Computed values

At the rev-vdW-DF2 level, formation of cyclo[C(CC)CCCHCHCH]* and H* from cyclo[C(CC)CCHCHCHCH]* on the Ru(10-15) facet shows a carbon-hydrogen distance in the activated complex (bond being broken) of 1.60 Å, a ν_imag of the transition state (magnitude, slab frozen) of 844 cm-1, a net charge on the adsorbate at the saddle point (Bader partitioning) of -1.49 e and a zero-point energy correction to the forward activation energy of -0.17 eV.
At the rev-vdW-DF2 level, the surface reaction CHCF_ads → CCF_ads + H_ads on single-crystal Ir(111) shows a carbon-hydrogen distance in the activated complex (bond being broken) of 1.55 Å, a ν_imag of the transition state (magnitude, slab frozen) of 1010 cm-1, a net charge on the adsorbate at the saddle point (Bader partitioning) of -0.48 e and a zero-point energy correction to the forward activation energy of -0.17 eV.
At the rev-vdW-DF2 level, the surface reaction CH3C(O)CC(CH2)O_ads → CH3C(O)CC(CH)O_ads + H_ads on single-crystal Mo(110) shows a carbon-hydrogen distance in the activated complex (bond being broken) of 1.62 Å, a ν_imag of the transition state (magnitude, slab frozen) of 1082 cm-1, a net charge on the adsorbate at the saddle point (Bader partitioning) of -2.38 e and a zero-point energy correction to the forward activation energy of -0.17 eV.